Simulation summary

| Compound | Space group | Functional | Volume [Å³/atom] |
|---|---|---|---|
| orthorhombic CdCuNp₂O₈ | Cmmm | r²SCAN | 13 |
| monoclinic Te₄Ti₂Zr | C2/m | r²SCAN+rVV10 | 26 |
| triclinic C₂₂H₃₀N₄O₁₂Zn₃ | P1̄ | r²SCAN+rVV10 | 9 |
| Sr2Pd12Sb7 | P-3 | r²SCAN | 20 |
| cubic Ca₆NpO₈ | Fm3̄m | r²SCAN+U | 15 |
| hexagonal Li₂NiSi₃ | P6₃/mmc | r²SCAN | 13 |
| tetragonal Au₅BaLa₄ | P4/mmm | r²SCAN | 28 |
| orthorhombic AlInS₄Sr | Cmcm | r²SCAN+rVV10 | 26 |